Computed values

HfTi3O8 [C222] by r2SCAN → mean electron effective mass 0.73 m_e
GaAlSb2 [Cm] by r2SCAN → mean electron effective mass 0.11 m_e
ordered GaTe0.25Se0.75 [R3m, #160] by PBEsol+D3 → mean electron effective mass 0.13 m_e
Na2ZnBr4 [Cmmm] by MGGAC → mean electron effective mass 0.49 m_e